Calculated properties

r2SCAN predicts that Fe2HfNb (P4/mmm) has an ε″ (interband, 3 eV) of 20 and an ε″ (interband, 5 eV) of 12.
r²SCAN+rVV10 predicts that RbTaSiS5 (P-1) has a calculated SOC-corrected minimum direct gap of 1.10 eV.
r²SCAN+rVV10 predicts that BeTe2Zn (Pmc2_1) has a bandgap pressure coefficient αP of -32.3 meV/GPa, a calculated dE_g/d ln V of 1.81 eV and a bulk modulus of 56.0 GPa.
r2SCAN predicts that Rh4Sn3Sr2Y (P-4m2) has an optical reflectivity R at 450 nm of 49 %, an optical reflectivity R at 550 nm of 51 %, an optical reflectivity R at 633 nm of 48 % and an optical reflectivity R at 650 nm of 48 %.
r2SCAN gives Al4RuSr (Pmma) a zz component of the Sr electric-field-gradient tensor in its principal axis system of -4.26 ×10²¹ V/m², an EFG asymmetry parameter η at the Sr site of 0.80, a size of the Sr NMR quadrupolar coupling CQ of 31.4 MHz, a max. NQR freq. (Sr) of 4.95 MHz, a zz component of the Ru electric-field-gradient tensor in its principal axis system of 2.53 ×10²¹ V/m² and an EFG asymmetry parameter η at the Ru site of 0.23.
r²SCAN + SOC predicts that Mn2ScSe3 (C2/m) has a magnetocrystalline anisotropy constant of 0.094 MJ/m³ and an E_MCA of 0.035 meV per magnetic atom.
r2SCAN gives Rb2Na4P6O18·6H2O (P-1) an energy separation between the two highest valence bands of 0.00 eV.
r2SCAN gives K2NiF4-type Ca2GeO4 (I4/mmm) an electron occupation of the 4s subshell per germanium atom of 0.5, a Ge 4s-band center vs. VBM (occupied states) of -7.94 eV, an electron occupation of the 4p subshell per germanium atom of 0.9, a Ge 4p-band center vs. VBM (occupied states) of -4.94 eV, an electron occupation of the 2p subshell per oxygen atom of 5.2 and an O 2p-band center vs. VBM (occupied states) of -2.15 eV.
r2SCAN predicts that AuO8RuS2 (P-1) has an enthalpy of formation of -1.05 eV/atom.
r²SCAN+rVV10 shifted to the HSE06 gap predicts that C12H16Cl2N4O5 (P-1) has a lowest photon energy with direct absorption coefficient α_dir ≥ 1 μm⁻¹ of 3.74 eV, a calculated onset–gap separation (E_onset − E_gap) of 0.10 eV, a lowest photon energy with direct absorption coefficient α_dir ≥ 10 μm⁻¹ of 3.86 eV, an optical absorption coefficient for vertical transitions at a wavelength of 589 nm of 0.00 per μm and an ideal solar cell efficiency for a 0.5 μm thick absorber with direct absorption only of 0.4 %.
r2SCAN gives AgLa4Zn (P4/mmm) a real part of the relative permittivity at 633 nm of -7.0 and an imaginary relative permittivity (2nk) at 633 nm of 23.
r2SCAN gives Ag2InPtSc4 (R-3m) a free-carrier plasma frequency of 3.90 eV, an RMS Fermi velocity of 4.06 ×10⁵ m/s, a figure of merit ρ0λ of 13.8 ×10⁻¹⁶ Ω m², a smallest principal plasma frequency of 3.38 eV, an ωp,max of 4.13 eV and a resistivity–mean free path product along the best axis of 12.5 ×10⁻¹⁶ Ω m².
r2SCAN predicts that BaAgAlSn2 (I-4m2) has an abs. cross section per particle volume (small sphere in water, 400–700 nm) of 13 μm²/μm³ and an abs. cross section per particle volume (small sphere in water, 700–1350 nm) of 5.6 μm²/μm³.
r2SCAN predicts that FeO6Tl3 (Cmc2_1) has a N_6s(EF) of Tl in states/(eV·Tl atom) of 0.002, a N_6p(EF) of Tl in states/(eV·Tl atom) of 0.002, a N_3d(EF) of Fe in states/(eV·Fe atom) of 0.10 and a N_2p(EF) of O in states/(eV·O atom) of 0.045.
r2SCAN gives Co2TaZr2 (Immm) a stiffness coefficient c11 of 236 GPa, a stiffness coefficient c12 of 151 GPa, a stiffness coefficient c13 of 130 GPa, a stiffness coefficient c22 of 250 GPa, a stiffness coefficient c23 of 110 GPa and a stiffness coefficient c33 of 223 GPa.
r2SCAN gives Co3Mo4 (P6/mmm) a ρλ along the worst axis of 12.4 ×10⁻¹⁶ Ω m² and a current spin polarization of 4 %.